First-principles data

Crystal & Symmetry & System & experimental value & Method & Remark & Result \\
\hline
FeCo$_2$NiB$_4$ & Pm & - & - & DFT-PBEsol & - & lattice constant a 3.900 Å; lattice constant b 3.052 Å; lattice constant c 5.107 Å; density 7.529 g/cm³; mean distance to the nearest neighbour 1.953 Å; β of the conventional cell 90.71 ° \\
MnFe$_4$ & I4/mmm & (001) in-plane biaxial strain of +2% & - & CHGNet 0.3.0 (machine-learned potential) & doubtful: it relaxed to a cell whose proportions differ from the given one's by over 8% & volume 11 Å³/atom \\
wurtzite BeTe & - & - & BeTe (F-43m): band gap = 2.8 eV & HSE06+D3(BJ) & - & theoretical band gap 2.9 eV \\
CdZn3O4 & Pm & +3% biaxial strain in the (001) plane, other dimensions held & - & DFT (r2SCAN) & - & mean electron effective mass 0.13 m_e \\
Mg$_2$CaCl$_6$ & C2/m & - & - & PET-OMAD-S+D3(BJ) (machine-learned potential) & - & lowest optical phonon at the zone centre (negative if imaginary) 54.80 cm⁻¹ \\
Al3PAs2 & Cmc21 & - & - & PET-MAD-S 1.6 (machine-learned potential) & - & volume 22 Å³/atom \\
ordered Si$_{0.5}$Ge$_{0.5}$ & R3m & - & - & WC & - & mean electron effective mass 0.25 m_e \\
AgLiTe & Pnma & - & - & DFT-PBEsol & - & mean electron effective mass 0.31 m_e \\
wurtzite AlN & - & - & static permittivity = 8.5 (2H) & DFT-PBEsol & - & static dielectric constant 9 \\
InAu$_7$O$_4$ & C2/m & (100) in-plane biaxial strain of +1% & - & PW91 & - & theoretical band gap 0.4 eV \\
HgZnSSe & P3m1 & - & - & SevenNet-0 (machine-learned potential) & - & volume 25 Å³/atom \\
ReNbS$_2$Te$_2$ & - & 2D form, +3.6% equibiaxial in-plane strain & - & DFT-PBEsol & - & energy relative to the unstrained cell 30.63 meV/atom; mean in-plane stress, positive in tension 4.114 N/m \\
CaMnZn & P4/nmm & - & - & PET-OMat-S (machine-learned potential) & - & bulk modulus 34 GPa \\
LaLuAl2O6 & P-3m1 & at 5 GPa & - & DFT-PBEsol & - & lattice constant a 3.481 Å; lattice constant c 11.29 Å; density 6.503 g/cm³; mean distance to the nearest neighbour 1.922 Å; mean distance from the La site to its 6 nearest neighbours 2.325 Å \\
Cr3Si-type V$_3$Ge & - & - & - & rVV10 & - & density of states within about 0.2 eV of the Fermi level 1.580 states/eV per atom \\
Ti$_3$MoN$_2$ & Imm2 & +1.5% axial strain in the [001] direction & - & PET-OMat-S (machine-learned potential) & - & volume 13 Å³/atom \\
ordered W$_{0.5}$Mo$_{0.5}$SeTe & Cm & +2.4% axial strain in the [010] direction & - & rev-vdW-DF2 & - & lattice constant a 27.92 Å; lattice constant b 3.499 Å; lattice constant c 5.870 Å; density 8.206 g/cm³; mean distance to the nearest neighbour 2.604 Å; shortest distance from Mo to its first shell of neighbours 2.537 Å \\
ZrPCl & P$\bar{4}$m2 & under an applied pressure of 2 GPa & - & DFT (LDA) & doubtful: the gap is so narrow that the bands may be inverted & mean electron effective mass 0.16 m_e \\
VNbC & P3m1 & - & - & DFT (r2SCAN) & - & formation energy -0.6 eV/atom \\
ordered Al$_{0.6}$In$_{0.2}$Ga$_{0.2}$N & R3m & - & - & DFT (LDA) & - & mean electron effective mass 0.36 m_e \\
TiRuNi$_2$Si$_8$ & P2/m & under an applied pressure of 4 GPa & - & rSCAN & - & density of states within about 0.4 eV of the Fermi level 0.252 states/eV per atom \\
ordered Ge$_{0.5}$Sn$_{0.5}$O & P4mm & under an applied pressure of 2 GPa & - & PET-OMat-S+D3(BJ) (machine-learned potential) & - & lowest optical phonon at the zone centre (negative if imaginary) 111.4 cm⁻¹ \\
GeSb$_2$Se$_4$ & I$\bar{4}$m2 & under an applied pressure of 1.5 GPa & - & DFT-PBE & - & volume 26 Å³/atom \\
AuGaO2 & P63/mmc & - & - & PET-OMAD-S (machine-learned potential) & - & elastic constant C44 34.00 GPa; Poisson's ratio (Hill average) 0.337; longitudinal speed of sound in a polycrystal 4.890 km/s; transverse speed of sound in a polycrystal 2.428 km/s; elastic Debye temperature 354.8 K \\
ZnGeO$_2$ & Cmc2$_1$ & under an applied pressure of 4.5 GPa & - & rev-vdW-DF2 & - & longest distance from Ge to its first shell of neighbours 1.888 Å; change in volume -4.395 % \\
TaNbS$_5$ & Pm & - & - & PET-OMAD-S (machine-learned potential) & - & lowest optical phonon at the zone centre (negative if imaginary) -85.76 cm⁻¹ \\
ordered Si$_{0.375}$Ge$_{0.625}$ & P$\bar{4}$3m & - & - & LDA (VWN) & - & theoretical smallest direct gap 0.442 eV \\
CuBiOTe & P4/nmm & (001) in-plane biaxial strain of -1% & - & DFT-PBE & - & density of states within about 0.2 eV of the Fermi level 0.095 states/eV per atom; energy relative to the unstrained cell 1.628 meV/atom; mean in-plane stress, positive in tension -1.211 GPa \\
SnReNi$_{2}$ & Fm$\bar{3}$m, #225 & - & - & DFT-PBEsol & - & density 12.87 g/cm³; mean distance to the nearest neighbour 2.606 Å; lattice constant a 6.017 Å; mean distance from the Re site to its 8 nearest neighbours 2.606 Å \\
LiAuB$_2$C$_2$ & P$\bar{3}$m1 & - & - & DFT-PBEsol & - & density 6.712 g/cm³; mean distance to the nearest neighbour 1.886 Å; lattice constant a 2.716 Å; lattice constant c 9.666 Å; mean distance from the Au site to its 18 nearest neighbours 3.214 Å \\
AgZn & P4/mmm & shear strain of +1.5% between the [110] and [001] directions & - & TPSS & - & density of states within about 0.2 eV of the Fermi level 0.243 states/eV per atom; mean Fermi velocity 14.32 10⁵ m/s; energy relative to the unstrained cell 0.766 meV/atom; shear stress 0.981 GPa \\
GeInGa3Te7 & P3m1 & - & - & r2SCAN+rVV10 & - & density of states within about 0.4 eV of the Fermi level 0.351 states/eV per atom \\